Calculated properties

RbCeCr2O8 (C2/m)
functional: HSE06 hybrid DFT
maximum magnitude of the atomic-sphere moment μ(Ce): 0.94 μ_B

LaCoIn (Pnma)
functional: r2SCAN meta-GGA
Néel temperature T_N: 190 K
Curie–Weiss temperature: 33 K

C22H30N4O12Zn3 (P-1)
functional: r2SCAN+rVV10 shifted to the HSE06 gap
V_d: 8.7

orthorhombic La3AuO (Pnma), 197Au Mössbauer spectrum
functional: r2SCAN+rVV10
quadrupolar splitting for Au: 2.13 mm/s
V_zz(Au): 18.9 ×10²¹ V/m²
Au-site field-gradient asymmetry parameter: 0.63